First-principles data

bond-breaking step Ir(CH2CHCH2)3* → Ir(CH2CHCH2)2(CH2CCH2)* + hydrogen adatom on iridium (211) with a preadsorbed CO density of 7.7 nm⁻², 1.82 nm² cell; harmonic transition-state theory on r2SCAN+rVV10//rev-vdW-DF2 (remark: the same calculation in rev-vdW-DF2 missed its lab check on clean surfaces' barriers; may be too fast, as any rise to the separated fragments isn't counted); log10 of the forward rate constant in s⁻¹ (200 °C) 5.5; log10 of the forward rate constant in s⁻¹ (300 °C) 6.8; log10 of the forward rate constant in s⁻¹ (400 °C) 7.7
reaction Rh(Me-amd)(CO)2* → Rh(CH3NC(CH3)NCH2)(CO)2* + H* on Rh(111), Me-amd: N,N'-dimethylacetamidinate; harmonic transition-state theory on r2SCAN+rVV10//rev-vdW-DF2 (remark: the same calculation in rev-vdW-DF2 missed its lab check on barriers; a ligand is bound by another atom than usual; the slab's lower magnetic state isn't used); log10 of the forward rate constant in s⁻¹ (200 °C) 6.7; log10 of the forward rate constant in s⁻¹ (300 °C) 8.0; log10 of the forward rate constant in s⁻¹ (400 °C) 8.9
Hf(CH3)2 + H → Hf(CH3) + CH4 reaction with all species adsorbed on Hf/N-terminated HfN(100); harmonic transition-state theory on r2SCAN+rVV10//rev-vdW-DF2 (remark: the same calculation in rev-vdW-DF2 missed its lab check on barriers; only an estimate, as no saddle converged); log10 of the forward rate constant in s⁻¹ (200 °C, per site at unit coverages) -4.2; log10 of the forward rate constant in s⁻¹ (300 °C, per site at unit coverages) -0.9; log10 of the forward rate constant in s⁻¹ (400 °C, per site at unit coverages) 1.5; log10 of the backward rate constant in s⁻¹ (300 °C, per site at unit coverages) 10.6
the reaction CH3OH* → CH2OH* + H* on Ru(0001) precovered with 1.9 (Cp) per nm², 1.59 nm² cell; harmonic transition-state theory on r2SCAN+rVV10//rev-vdW-DF2 (remark: the same calculation in rev-vdW-DF2 missed its lab check on clean surfaces' barriers); log10 of the forward rate constant in s⁻¹ (200 °C) 6.1; log10 of the forward rate constant in s⁻¹ (300 °C) 7.2; log10 of the forward rate constant in s⁻¹ (400 °C) 7.9; log10 of the backward rate constant in s⁻¹ (300 °C, per site at unit coverages) 4.5
the reaction CH3CCH* → CH2CCH* + H* on Al/Ru-terminated RuAl(110); harmonic transition-state theory on optB88-vdW//rev-vdW-DF2 (remark: the same calculation in rev-vdW-DF2 missed its lab check on barriers); log10 of the forward rate constant in s⁻¹ (200 °C) 4.1; log10 of the forward rate constant in s⁻¹ (300 °C) 5.6; log10 of the forward rate constant in s⁻¹ (400 °C) 6.7; log10 of the backward rate constant in s⁻¹ (300 °C, per site at unit coverages) 8.0; log10 of the reaction probability per collision from the gas (300 °C) 0.0
dissociation of adsorbed NO into adsorbed N and O on Al-terminated NiAl(100); harmonic transition-state theory on RPBE//rev-vdW-DF2; log10 of the forward rate constant in s⁻¹ (200 °C) 12.8; log10 of the forward rate constant in s⁻¹ (300 °C) 12.8; log10 of the forward rate constant in s⁻¹ (400 °C) 12.9; log10 of the backward rate constant in s⁻¹ (300 °C, per site at unit coverages) -10.4
CNH* → NH* + C* on θ-CuAl2(101) (Al/Cu termination); harmonic transition-state theory on r2SCAN+rVV10//rev-vdW-DF2 (remark: the same calculation in rev-vdW-DF2 missed its lab check on barriers); log10 of the forward rate constant in s⁻¹ (200 °C) 4.7; log10 of the forward rate constant in s⁻¹ (300 °C) 6.2; log10 of the forward rate constant in s⁻¹ (400 °C) 7.2
the reaction Cu(cod)* → Cu(cyclo[CH2CH2CHCHCH2CHCHCH])* + H* on Al/Cu-terminated η2-CuAl(001) (axes b < c < a), cod: 1,5-cyclooctadiene; harmonic transition-state theory on rev-vdW-DF2 (remark: this method missed its lab check on barriers; the barrier may be too low, as DFT didn't follow the whole path); log10 of the forward rate constant in s⁻¹ (200 °C) 3.0; log10 of the forward rate constant in s⁻¹ (300 °C) 4.8; log10 of the forward rate constant in s⁻¹ (400 °C) 6.1; log10 of the backward rate constant in s⁻¹ (300 °C, per site at unit coverages) 6.9